First-principles data

Within r2SCAN, Ag7Zr6F31 in R-3 is found to have an electron density of states mass of 0.77 m_e, an effective density of conduction states at 300 K of 1.7e+19 per cm³, a distance to the next conduction band of 0.51 eV, a hole density of states mass of 28 m_e, an effective density of valence states at 300 K of 3.7e+21 per cm³ and a distance to the next valence band of 0.00 eV.
AgInSiSe4 in I-4 was studied in r2SCAN+rVV10, where its elastic constant (C11) equals 49.2 GPa, its elastic constant (C12) equals 19.0 GPa, its elastic constant (C13) equals 31.9 GPa, its elastic constant (C33) equals 46.3 GPa, its elastic constant (C44) equals 20.5 GPa and its elastic constant (C66) equals 13.5 GPa.
Within r2SCAN+rVV10, CsGdSe4 in P4/nbm is found to have a net magnetic moment of 0.00 μB per atom.
Within r2SCAN+rVV10, Ba3SrLa2Te6 in C2/m is found to have a mean Bader basin volume (Ba) of 29.4 Å³, a mean Bader basin volume (Sr) of 20.6 Å³, a mean Bader basin volume (La) of 25.1 Å³ and a mean Bader basin volume (Te) of 50.0 Å³.
ReO2Cl3 in Pnnm was studied in r2SCAN+rVV10 shifted to the HSE06 gap, where its refractive index at 589 nm (along a) equals 2.47, its refractive index at 589 nm (along b) equals 2.19 and its refractive index at 589 nm (along c) equals 2.26.
Within r2SCAN+U, CsTl2PuI6 in R3 is found to have a volume of 51.6 Å³ per atom.
Within r2SCAN, Ti6MoRu in I4/mmm is found to have a permittivity at 633 nm (ε1) of 6.2 and a permittivity at 633 nm (ε2) of 27.
Within r2SCAN, PbMg(CO3)2 in R-3 is found to have a mean electron effective mass of 1.50 electron masses.
Within r2SCAN shifted to the HSE06 gap, BaCa(SO4)2 in P-3m1 is found to have an onset of direct absorption at 1 per μm of 7.57 eV, a calculated onset above band gap of 0.38 eV, an onset of direct absorption at 10 per μm of 8.78 eV, a direct absorption at 589 nm of 0.00 per μm and an efficiency of an ideal solar cell 0.5 μm thick by direct absorption of 0.0 %.
BaPu2Cl8 in Cm was studied in r2SCAN+U, where its calculated least direct gap equals 1.71 eV and its calculated band gap with spin-orbit coupling equals 1.59 eV.
Within r2SCAN, Au6Ge2Sb in C2/m is found to have an elastic constant (C11) of 118 GPa, an elastic constant (C12) of 105 GPa, an elastic constant (C13) of 83.0 GPa, an elastic constant (C22) of 116 GPa, an elastic constant (C23) of 77.1 GPa and an elastic constant (C33) of 166 GPa.
Ce3AuS6 in Cmc21 was studied in r2SCAN, where its mean Bader charge (Ce) equals 1.96 e, its mean Bader charge (Au) equals 0.19 e and its mean Bader charge (S) equals -1.01 e.
Within r2SCAN, GdZnSbO in P4/nmm is found to have an electron mass (in the ab plane) of 0.28 m_e and an electron mass (along c) of 2.3 m_e.
Within r2SCAN, Y4RhIn in F-43m is found to have an electrons per atom (filled shells, Y 4d) of 2.0, a band centre from the Fermi level (filled shells, Y 4d) of -1.55 eV, an electrons per atom (filled shells, Rh 4d) of 8.4, a band centre from the Fermi level (filled shells, Rh 4d) of -2.65 eV, an electrons per atom (filled shells, In 5s) of 1.1 and a band centre from the Fermi level (filled shells, In 5s) of -5.75 eV.
Within r2SCAN + spin-orbit coupling, Pb2Sb2Te5 in P-3m1 is found to have a r2SCAN gap with the coupling of 0.00 eV.
Within r2SCAN, FeIr in Cm is found to have a resistivity times mean free path along worst axis of 40.0 ×10⁻¹⁶ Ω m².
Within r2SCAN+U+rVV10, PaVI6 in P-31m is found to have a sizes of spin moments (with spin-orbit coupling, Pa) of 0.99 μB, a sizes of spin moments (with spin-orbit coupling, V) of 2.65 μB and a net spin moment (with spin-orbit coupling) of 3.94 μB per formula unit.
Li2MgHfS4 in I-4m2 was studied in r2SCAN, where its field gradient Vzz (Mg) equals 0.19 ×10²¹ V/m², its field gradient's asymmetry (Mg) equals 0.00, its quadrupole coupling size (Mg) equals 0.912 MHz, its highest NQR line (Mg) equals 0.274 MHz, its field gradient Vzz (Hf) equals -25.6 ×10²¹ V/m² and its field gradient's asymmetry (Hf) equals 0.00.
Within r2SCAN+rVV10, K5CoO2S in P4/mmm is found to have an electrons per atom (filled shells, S 3p) of 5.4 and a band centre from the valence band top (filled shells, S 3p) of -2.29 eV.
La8In3 in C2/m was studied in r2SCAN, where its electrons per atom (filled shells, La 5d) equals 2.3, its band centre from the Fermi level (filled shells, La 5d) equals -1.09 eV, its electrons per atom (filled shells, La 4f) equals 0.1, its band centre from the Fermi level (filled shells, La 4f) equals -0.75 eV, its electrons per atom (filled shells, In 5s) equals 1.2 and its band centre from the Fermi level (filled shells, In 5s) equals -5.23 eV.
C7H14O6P2 in C2/c was studied in HSE06, where its calculated band gap equals 7.49 eV.
Cs2Pr2ZrSe6 in C2/m was studied in r2SCAN+rVV10, where its electrons per atom (filled shells, Cs 5p) equals 6.0, its band centre from the valence band top (filled shells, Cs 5p) equals -8.12 eV, its electrons per atom (filled shells, Pr 5d) equals 1.8, its electrons per atom (filled shells, Zr 4d) equals 2.5, its electrons per atom (filled shells, Se 4p) equals 4.8 and its band centre from the valence band top (filled shells, Se 4p) equals -1.56 eV.
Within r2SCAN+rVV10, NbSeSBr2 in P-1 is found to have a volume of 25.4 Å³ per atom.
Y2RuCu3Ga4 in P-4m2 was studied in r2SCAN, where its interband ε2 (3 eV) equals 9.4 and its interband ε2 (5 eV) equals 8.4.